DFT results

Crystal & Space group & Case & Functional & Remark & Result \\
\hline
tetragonal Pt$_2$AuAl & No. 123 & - & GGA-PBEsol & - & bulk modulus B 224 GPa \\
Zr4AsO2S & P-6m2 & - & MACE-MPA-0 (machine-learned potential) & - & elastic tensor component C$_{44}$ 87.93 GPa; Poisson's ratio (Hill) 0.342; aggregate compressional wave velocity V$_P$ 6.086 km/s; polycrystalline shear wave velocity 2.985 km/s; θ$_D$^el 394.9 K \\
orthorhombic Au$_2$SiS$_3$ & No. 36 & - & r2SCAN meta-GGA & - & lowest zone-centre optic mode frequency (negative when imaginary) 34.49 cm⁻¹ \\
monoclinic ordered Sn$_{0.875}$Ge$_{0.125}$AsSe & No. 3 & at 4 GPa & HSE06+D3(BJ) & - & computed smallest valence-to-conduction band gap at the same k-point 1.855 eV \\
rhombohedral PbMoF$_6$ & No. 148 & - & HSE06 hybrid DFT & doubtful & computed energy band gap 2.2 eV \\
orthorhombic Sr$_2$ZnO$_3$ & No. 44 & - & PBEsol+U & - & CBM effective mass 0.37 m_e \\
rhombohedral Na$_2$PtI$_6$ & No. 148 & - & HSE06+D3(BJ) & - & computed energy band gap 1.6 eV \\
trigonal AlPSiSe & No. 156 & - & SCAN+rVV10 & - & V/N 23 Å³/atom \\
monoclinic LaLu$_3$N$_2$Se$_2$F$_2$ & No. 8 & - & GGA-PBEsol & - & static k value 15 \\
trigonal Ba$_2$H$_2$O$_2$ClBr & No. 156 & - & GGA-PBEsol & - & CBM effective mass 0.39 m_e \\
Ga2PbBr6 & R3 & -1.5% biaxial strain in the (0001) plane & rVV10 & without LO-TO splitting & highest optical phonon frequency at Γ 292 cm⁻¹ \\
tetragonal PtLi$_2$Cu$_4$ & No. 139 & - & r2SCAN+SOC & - & V/N 14 Å³/atom \\